Simulation summary

DFT (PBEsol) predicts that MgYCuZn (F-43m, No. 216) has a volume of 18.3 Å³/atom.
SOGGA11 gives NbZr3N4 (Pmmm, No. 47) (lattice parameters set to HfZr3N4 values) a density of states within about 0.2 eV of the Fermi level of 0.364 states/eV per atom.
DFT (PBEsol) gives Ba3STe2 (I4/mmm, No. 139) a density of 4.999 g/cm³, a mean distance to the nearest neighbour of 3.290 Å, a lattice constant a of 4.798 Å, a lattice constant c of 20.18 Å and a mean distance from the Ba site to its 6 nearest neighbours of 3.386 Å.
r2SCAN meta-GGA gives CsKGe2F6 (Pm) a static dielectric constant of 6.4.